Calculated properties

Compound & Space group & Case & Method & Remark & Result \\
\hline
wurtzite Zn0.67Mg0.33O with Se on 8.33% of the anion sites & - & stress-free, one quasi-random Zn32Mg16O44Se4 cell, uniform polarization reversal through the layered hexagonal structure & HSE06 on r²SCAN+rVV10 geometries & not checked against measurements & switching barrier 125.6 meV per formula unit \\
gaseous PdO(OH) & - & name: hydroxooxopalladium & binary-encounter-Bethe (BEB) theory on Hartree-Fock orbitals with an ωB97M-V threshold & not checked against measurements; its ionization threshold is unsure & electron-impact ionization rate coefficient (Maxwellian electrons, kT = 2 eV) 1.2e-16 m³/s; electron-impact ionization rate coefficient (Maxwellian electrons, kT = 3 eV) 1.1e-15 m³/s; electron-impact ionization rate coefficient (Maxwellian electrons, kT = 5 eV) 7.8e-15 m³/s \\
KNbO$_{3}$(001) thin-film capacitor (polar tetragonal P4mm phase) with Co-terminated CoAl(001) electrodes at zero bias (short circuit) & - & N = 16 cation planes, terminations NbO$_{2}$ (bottom) and KO (top), CoAl electrodes, CsCl structure, in-plane lattice set by the film, sharp interfaces, single domain & r²SCAN+rVV10 & not checked against measurements & lower principal strain of the electrode to fit the film (positive if tensile) -0.3 %; higher principal strain of the electrode to fit the film (positive if tensile) -0.3 % \\
monolayer of MoS2, then modified (S replaced by 2 O: 11.5 per nm²) & - & recoil ejection of MoO4 from the surface, whole MoO$_{4}$ group kicked away from the surface along its normal, ligands shared with neighbours included, 2 Mo-O and 3 O-Mo surface bonds, Mo 1.85 Å below the topmost atom, 1.40 nm² slab cell at 0 K & DFT-r2SCAN & not checked against measurements & frozen-atom removal energy (to take neutral MoO4 far away with every atom frozen) 16.03 eV \\
the aqueous cleavage of the B-O bond of BF2-OSi(OH)3 (a cluster model of borosilicate glass) by HF with HCl & - & 3 further explicit waters, etchant at 1 mol/L, its parts already together, an alternative to the lowest path found, associative path & ωB97M-V/SMD//B3LYP-D4 & this method missed its lab check; rough, as a constrained structure stands in for a saddle & Gibbs energy barrier at 25 °C (largest rise from the reactants or any minimum reached first) 70.6 kJ/mol \\
amorphous In-Ga oxide (In:Ga = 3:1) & - & O atom (bonded to 3 In and 1 Ga; 2.67 Å from the defect) at an O vacancy holding one H (charge +1; as H on metal; the missing O was bonded to 3 In and 1 Ga; nearest metals In at 2.1 Å, In at 2.1 Å, Ga at 2.4 Å, In at 2.6 Å and In at 3.6 Å) & DFT-r2SCAN & not checked against measurements; a learned potential made the glass; without the cell's charged background, about 0.2 eV higher per unit of positive charge; with the core hole its sign may differ & initial-state O 1s binding-energy shift (relative to its element's mean in the defect-free film) 0.21 eV; initial-state O 1s binding-energy shift (relative to the same atom without the defect) 0.13 eV \\
α-aluminium oxide & - & vacancy-hafnium pair (v$_{O}$–Hf$_{Al}$), charge 0, spin 1/2, about C1 symmetry, nucleus: O with 3 Al at 1.83 to 1.96 Å and 1 Hf at 2.14 Å, 2.14 Å from the atom with the most spin & DFT-HSE06 & - & isotropic ¹⁷O hyperfine coupling a -11.3 MHz; axial ¹⁷O hyperfine coupling b (A∥ = a + 2b) -6.37 MHz; quadrupole coupling eQVzz/h of ¹⁷O 2.64 MHz; field-gradient asymmetry η 0.58; net spin on the atom (in its Voronoi cell) 0.051 electrons; net s spin on the atom (in its PAW sphere) 0.001 electrons \\
Pd2Si & P-62m & free-standing 0.87 nm diameter [2-1-10] nanowire, 27 atoms per repeat, as Pd18Si9 & RPBE on rescaled r²SCAN geometries & partly reconstructed from the ideal cut & density of states at the Fermi level 0.272 states/(eV atom) \\